Simulation summary

At the GGA-PBE level, TaNbCN in P-6 (-0.75% biaxial strain in the (11-20) plane) shows a lattice constant a of 5.256 Å, a lattice constant c of 5.876 Å, a density of 10.55 g/cm³, a mean distance to the nearest neighbour of 2.103 Å, a shortest distance from N to its first shell of neighbours of 2.035 Å and a longest distance from N to its first shell of neighbours of 2.230 Å.
According to GGA-PBEsol, AlInN4Sc2 in C2/m (remark: doubtful: the k-points may have missed a band edge, or a crossing of bands) has a hole mass (harmonic mean over directions) of 0.646 m_e.
According to GGA-PBEsol, CuAu-ordered AlGaN2 (applied [110]–[001] shear of +3%) has a mean distance to the nearest neighbour of 1.901 Å, a shortest distance from N to its first shell of neighbours of 1.888 Å and a longest distance from N to its first shell of neighbours of 1.956 Å.
According to rVV10, TaWO4 in P-6m2 (-0.75% biaxial strain in the (0001) plane) has a volume of 12.0 Å³ per atom.
According to r²SCAN, GeMnNi2 in Fm-3m (lattice parameters set to MnNi2Sb values) has a net moment of 1.19 μB per atom.
According to GGA-PBEsol, HfO4Zr in Pc (under biaxial strain of +2% in the (010) plane, other dimensions fixed) has a mean electron mass of 1.94 electron masses.
At the DFT-LDA level, Sb4SSe3I4 in Pm shows a hole mass (harmonic mean over directions) of 1.007 m_e.
According to GFN1-xTB (tight binding), As2In3P in Cmc21 has a volume of 27.5 Å³ per atom.
According to DFT-LDA, Bi2CaMg2 in P-3m1 (uniaxial strain ∥ [0001]: -1.5%) (remark: without LO-TO splitting) has a top optical phonon of 242 cm⁻¹.
At the GGA-PBE level, WSnO4 in P4/mmm (-1.2% biaxial strain in the (110) plane) shows a density of states within about 0.2 eV of the Fermi level of 0.648 states/eV per atom and a mean in-plane stress, positive in tension of -6.552 GPa.
According to GGA-PBEsol, O6SbTaZn in F-43m has a volume of 13.1 Å³ per atom.
According to EAM (force field), Co3Fe2Ni2Pt7 in P4mm has a shear modulus (Hill average) of 60.47 GPa, a Young's modulus (Hill average) of 166.3 GPa, an elastic constant C11 of 325.1 GPa, an elastic constant C12 of 156.3 GPa, an elastic constant C13 of 201.2 GPa and an elastic constant C33 of 239.9 GPa.